Simulation summary

According to r2SCAN+rVV10, melt-quenched amorphous Te₈₆As₁₄ (remark: a learned potential made the glass) has a harmonic specific heat at 100 K of 0.174 J/g·K, a harmonic specific heat at 150 K of 0.191 J/g·K, a harmonic specific heat at 200 K of 0.198 J/g·K, a harmonic specific heat at 250 K of 0.201 J/g·K, a harmonic specific heat at room temperature of 0.203 J/g·K and a harmonic specific heat at 400 K of 0.205 J/g·K.
According to r2SCAN+rVV10, melt-quenched amorphous In₂O₃/Ga₂O₃-doped SnO₂ (13 mol% In₂O₃ and 5.3 mol% Ga₂O₃) (remark: a learned potential made the glass) has a harmonic specific heat at 500 K of 0.443 J/g·K and a harmonic specific heat at 600 K of 0.458 J/g·K.